Computed values

* NH2/NH-terminated amorphous Si3N4 (4.3 NH2/nm², 4.3 NH/nm²), reaction N-H* + Hf(MeCp)2Me2 → N-Hf(MeCp)2Me* + CH4 (Hf(MeCp)2Me2 = dimethylbis(methylcyclopentadienyl)hafnium), 2.33 nm² supercell: r2SCAN+rVV10 (remark: one patch of a glass that a learned potential made; the slab has a lower form) Bader charge of the reacting N atom at the transition state -1.77 e, Bader charge of the reacting H atom at the transition state 0.36 e, Bader charge of the reacting Hf atom at the transition state 2.20 e, Bader charge of the reacting C atom at the transition state -0.40 e